{"compound": "monoclinic HgGeSe(010) slab", "space_group": "P21/m, no. 11", "system": "9.9 Å thick film", "method": "DFT-HSE06", "electron affinity [eV]": 4.1}
{"compound": "CsBH4", "space_group": "F-43m", "system": "(001) surface, 14.4 Å film", "method": "DFT (LDA)", "electron affinity [eV]": 1.4}
{"compound": "K3BP2", "space_group": "C2/c", "system": "(110) surface, 6.2 Å film", "method": "DFT-HSE06", "electron affinity [eV]": 1.4}
{"compound": "tetragonal Be2SeTe(110) slab", "space_group": "I-42d, no. 122", "system": "9.5 Å thick film", "method": "DFT-HSE06", "electron affinity [eV]": 3.5}
{"compound": "tetragonal potassium tetrahydroborate(001) slab", "system": "6.5 Å thick film", "method": "DFT-PBEsol", "electron affinity [eV]": 0.8}
{"compound": "InGaAl3Sb5", "space_group": "R3m", "system": "(11-20) surface, 4.4 Å film", "method": "DFT-HSE06", "electron affinity [eV]": 3.5}
{"compound": "Cs2SnCl2I2", "space_group": "I4/mmm", "system": "(100) surface, 13.8 Å film", "method": "DFT-PBEsol", "electron affinity [eV]": 2.9}
{"compound": "hexagonal PbAt2", "space_group": "P63mc, no. 186", "system": "ultrathin sheet, number of layers: 4", "method": "r2SCAN+rVV10", "electron affinity [eV]": 3.9}
{"compound": "orthorhombic trilithium niobate (Li3NbO4)", "space_group": "Pmn21, no. 31", "system": "(110) surface, 8.5 Å thick film", "method": "rev-vdW-DF2", "electron affinity [eV]": 1.7}
{"compound": "orthorhombic K2TlBr3(010) slab", "space_group": "Immm, no. 71", "system": "13.1 Å thick film", "method": "DFT-HSE06", "electron affinity [eV]": 1.4}
{"compound": "orthorhombic GaAl2PSb2(100) slab", "space_group": "Imm2, no. 44", "system": "8.4 Å thick film", "method": "N12-SX", "electron affinity [eV]": 3.8}
{"compound": "16H polytype of cadmium(II) iodide", "space_group": "P63mc, no. 186", "system": "ultrathin sheet, number of layers: 3", "method": "DFT (LDA)", "electron affinity [eV]": 4.1}
{"compound": "tetragonal tripotassium vanadate (K3VO4)", "space_group": "I-42m, no. 121", "system": "(100) surface, 13.9 Å thick film", "method": "DFT-PBEsol", "electron affinity [eV]": 1.8}
{"compound": "orthorhombic ZnVO3(010) slab", "space_group": "Cmcm, no. 63", "system": "20.3 Å thick film", "method": "r2SCAN+rVV10", "electron affinity [eV]": 4.3}
{"compound": "monoclinic Mo4S5Se2Te", "space_group": "Pm, no. 6", "system": "ultrathin sheet, number of layers: 2", "method": "HSE06+D3", "remark": "doubtful", "electron affinity [eV]": 3.5}
{"compound": "trigonal SrZnBiH(11-20) slab", "space_group": "P3m1, no. 156", "system": "13.5 Å thick film", "method": "DFT (LDA)", "electron affinity [eV]": 3.3}
{"compound": "orthorhombic iridium sesquisulfide (Ir2S3)", "space_group": "Pbcn, no. 60", "system": "(010) surface, 9.0 Å thick film", "method": "DFT-r2SCAN", "electron affinity [eV]": 5.3}
{"compound": "rhombohedral yttrium sesquiselenide (Y2Se3)", "space_group": "R-3c, no. 167", "system": "(10-11) surface, 8.8 Å thick film", "method": "DFT-r2SCAN", "electron affinity [eV]": 4.3}
{"compound": "HgBiAs", "space_group": "R3m", "system": "(11-20) surface, 10.0 Å film", "method": "DFT-r2SCAN", "electron affinity [eV]": 3.7}
{"compound": "RbPbTlBr6", "space_group": "P312", "system": "(11-20) surface, 11.3 Å film", "method": "DFT-r2SCAN", "electron affinity [eV]": 5.1}
{"compound": "hexagonal tungsten dinitride (WN2)", "space_group": "P6422, no. 181", "system": "(10-11) surface, 11.9 Å thick film", "method": "DFT-HSE06", "electron affinity [eV]": 4.6}
{"compound": "Al2O3", "space_group": "P21/c", "system": "(010) surface, 6.0 Å film", "experiment": "Al2O3 (phase not stated): electron affinity 1 eV", "method": "HSE12s", "electron affinity [eV]": 3.2}
{"compound": "InAl2PSb2", "space_group": "P3m1", "system": "(11-20) surface, 10.7 Å film", "method": "DFT (LDA)", "electron affinity [eV]": 4.4}
{"compound": "orthorhombic barium zinc oxysulfide (BaZnOS)", "space_group": "Pca21, no. 29", "system": "(100) surface, 9.4 Å thick film", "method": "DFT-r2SCAN", "electron affinity [eV]": 1.9}